- monoclinic InAl5N5As (No. 8): r2SCAN+rVV10 (remark: doubtful: it includes the strain energy of another functional's geometry) ΔH_mix relative to In6N5As (P31m) and Al6N5As (P31m) 45.89 meV per atom